Computed values

Crystal  Space group  Case  Theory  Remark  Result
CCCC* → CCC* + C* on Rh(211)  -  -  harmonic transition-state theory on optB88-vdW//rev-vdW-DF2  the same calculation in rev-vdW-DF2 missed its lab check on barriers  log10 k$_{f}$(200 °C) in s⁻¹ 1.3; log10 k$_{f}$(300 °C) in s⁻¹ 3.4; log10 k$_{f}$(400 °C) in s⁻¹ 4.9; log10 of the reverse rate constant in s⁻¹ at 300 °C, per site at unit coverages 0.6
Al-doped polar orthorhombic (Pca2_1) HfO$_{2}$ with Al on 6.25% of cation sites, compensating vacancies on 1.56% and uncompensated vacancies on 1.56% of the O sites  -  cell and ions relaxed to zero stress, single Hf$_{30}$Al$_{2}$O$_{62}$ SQS cell  HSE  not checked against measurements  Hill-averaged bulk modulus 198 GPa; VRH shear modulus 97 GPa
gaseous [InF3]2  -  name: indium trifluoride dimer  binary-encounter-Bethe (BEB) theory on Hartree-Fock orbitals with an ωB97M-V threshold  not checked against measurements; its ionization threshold is unsure  k$_{iz}$ (Maxwellian, T$_{e}$ = 2 eV) 2.1e-17 m³/s; k$_{iz}$ (Maxwellian, T$_{e}$ = 3 eV) 3.9e-16 m³/s; k$_{iz}$ (Maxwellian, T$_{e}$ = 5 eV) 4.9e-15 m³/s; k$_{iz}$ (Maxwellian, T$_{e}$ = 10 eV) 4.3e-14 m³/s
gas-phase ion-pair dissociation e⁻ + SeOCl$_{2}$ → SeCl$_{2}$⁺ + O⁻ + e⁻  -  -  ωB97M-V//ωB97X-D3(BJ)  not checked against measurements  0 K thermochemical threshold energy 11.31 eV
C$_{2}$H$_{5}$* + O* → C$_{2}$H$_{4}$* + OH* step on the (211) surface of Ir  -  -  harmonic transition-state theory on r2SCAN+rVV10//rev-vdW-DF2  the same calculation in rev-vdW-DF2 missed its lab check on barriers  log₁₀(k$_{1}$/s⁻¹), forward step, per site with θ = 1 for each adsorbed reactant, T = 200 °C -2.0; log₁₀(k$_{1}$/s⁻¹), forward step, per site with θ = 1 for each adsorbed reactant, T = 300 °C 0.6; log₁₀(k$_{1}$/s⁻¹), forward step, per site with θ = 1 for each adsorbed reactant, T = 400 °C 2.4; log10 of the reverse rate constant in s⁻¹ at 300 °C, per site at unit coverages -2.9
gas-phase reaction Al(CH3CH(CH2)CH3)2(N(CH3)2) → Al(CH3CH(CH2)CH2)(CH3CH(CH2)CH3) + HN(CH3)2  -  -  PBE0-D3(BJ)  the same calculation in ωB97M-V missed its lab check on main-group barriers; the saddle lies below the separated products  one-step enthalpy of activation, 298 K 149.8 kJ mol⁻¹; activation entropy at 298 K and 1 bar (one step) -18 J/(mol K)
intermediate in the gas-phase ligand metathesis NiCl$_{2}$ + BH$_{3}$ → NiHCl + BH$_{2}$Cl  -  total spin 1, having the pre-existing bonds as well as the new ones  ωB97X-D3(BJ)  -  nickel–chlorine distance for the bond that the reaction cleaves 2.37 Å; MBO of the Ni–Cl bond that breaks in the reaction 0.43; boron–hydrogen distance for the bond that the reaction cleaves 1.28 Å; MBO of the B–H bond that breaks in the reaction 0.68; r_Ni–H (bond formed during the reaction) 1.77 Å; nickel-hydrogen bond order from Mayer analysis for the bond that the reaction forms 0.31
pristine surface of amorphous HfO$_{2}$  -  surface O atom (bonded to 2 Hf; 0.5 Å below the surface's top heavy atom; one of 2 alike)  HSE06 ΔSCF on r2SCAN+rVV10 geometries  its lab check passed, but had no case like this; one small patch, and a learned potential made the glass  O 1s photoelectron peak position on a vacuum-referenced binding-energy scale calibrated with one experimental line 534.52 eV; O 1s chemical shift referenced to the substrate's own O 1s line -1.10 eV
vacancy of As beside a vacancy of As in free-standing monolayer arsenene (buckled honeycomb)  -  -  HSE  such sites, shapes and spins missed their lab check  total spin magnetisation (q = +1) 1 Bohr magnetons; total spin magnetisation (q = 0) 0.0 Bohr magnetons; total spin magnetisation (q = -1) 1 Bohr magnetons
5-layer stack of WSe2 in AbA BcB CbC BaB AbA stacking  -  bottom-up stacking notation, uppercase anions  r2SCAN+rVV10  not checked against measurements  per-interface interlayer cohesive energy 22.21 meV/Å^2; potential step ΔV (upper minus lower vacuum) -96.3 mV; out-of-plane 2D polarization (positive upward) -0.853 pC/m
P-doped amorphous SiO2 (PSG) with eight Si atoms for every P atom (simulation cell Si$_{32}$P$_{4}$O$_{74}$)  -  one N2 molecule  r2SCAN+rVV10  not checked against measurements; the glass is a bond-switching model  median lowest-site insertion energy E$_{ins}$ (5 cells, free-gas reference, negative = bound) -0.27 eV; solution energy E$_{sol}$ including ZPE at the lowest-energy site (vs. the free gas, negative = bound, median of 5 cells) -0.25 eV
reaction SiBr3Cl* → SiBr2Cl* + Br* on Si-terminated ZrSi2(021) (axes c < a < b)  -  -  r2SCAN+rVV10//rev-vdW-DF2  not checked against measurements  reaction energy at infinite separation of the adsorbed species -1.97 eV
C  No. 194  (10-10) cleavage, graphitic polymorph, cleavage leaving some of one plane's atoms on each side  optB88-vdW on rescaled r2SCAN+rVV10 geometries  not checked against measurements; may depend on the slab's thickness  Griffith work of fracture after relaxation in a 1×1 in-plane cell (both fracture surfaces together) 6.08 J/m2
gas-phase dissociative electron attachment e⁻ + SiMe(OH)2 → SiMe(OH)⁻ + OH  -  -  PBE0-D3(BJ)//ωB97X-D3(BJ)  not checked against measurements  0 K thermochemical threshold energy 3.81 eV
the gas-phase dissociative ionization e⁻ + SiH3(OPh) → SiH2(OPh)⁺ + H + 2 e⁻  -  -  CCSD(T)//ωB97X-D3(BJ)  not checked against measurements  0 K thermochemical threshold energy 10.97 eV
single Ru impurity in porous organosilicate glass (SiCOH) with methyl groups numbering two-thirds of the Si atoms  -  charge +1, Fermi level at the gap centre, ⟨lowest-energy site⟩ averaged over the simulation cells  HSE06 on r2SCAN geometries  not checked against measurements; the glass is a bond-switching model  solution energy with a gas-phase Ru atom as reference -1.26 eV